Simulation summary

## V3Ni (Pm-3n)
G0W0@r²SCAN results
G0W0 quasiparticle lifetime of electrons 2 eV above the Fermi level: 3.8 fs
G0W0 electron inelastic scattering length at 2 eV: 0.8 nm
G0W0 electron inelastic scattering length at 5 eV: 0.5 nm
G0W0 quasiparticle lifetime of holes 2 eV below the Fermi level: 4.8 fs
hole IMFP at 2 eV (G0W0): 0.8 nm

## Ba7Pt5 (C2/m)
DFT (r2SCAN) results
ΔEf: -0.77 eV/atom